MnFe3B4 (space group C2/c) was studied in GGA-PBEsol, where its total magnetic moment per atom equals 0.65 μB/atom.

Within OFR2, Mg₅CuNi₂O₈ (space group No. 123) is found to have a total magnetic moment per atom of 0.20 μB/atom.

Fe₂CoNi₄ (space group No. 44) (same cell size and shape as Fe₂PtNi₄) was studied in HSE06, where its total magnetic moment per atom equals 1.63 μB/atom.

Co2MnNi6 (space group C2/m) was studied in MS-B86bl, where its total magnetic moment per atom equals 1.23 μB/atom.

Within HSE12, Co6PtGe4 (space group P3m1) is found to have a total magnetic moment per atom of 0.93 μB/atom.

Zn₆MnO₈ (space group No. 225) was studied in LDA, where its total magnetic moment per atom equals 0.20 μB/atom.

Ti₂CrGa₂ (space group No. 127) was studied in PBEsol+SOC, where its total magnetic moment per atom equals 0.29 μB/atom.

BaLaFeRuO₆ (space group No. 112) was studied in r²SCAN, where its total magnetic moment per atom equals 0.70 μB/atom.

Within GGA-PBEsol, Cr3GaTiSe8 (space group R3m) (spins 120° order) is found to have a total magnetic moment per atom of 0.00 μB/atom.

CoRh₂Se₄ (space group No. 12) (strained +1.8% in shear between [001] and [010]) was studied in BEEF-vdW, where its total magnetic moment per atom equals 0.12 μB/atom.

Co₃CuAg₄ (space group No. 156) was studied in rVV10, where its total magnetic moment per atom equals 0.62 μB/atom.

Within optB88-vdW, Mn₂CoPd₃ (space group No. 65) is found to have a total magnetic moment per atom of 1.70 μB/atom.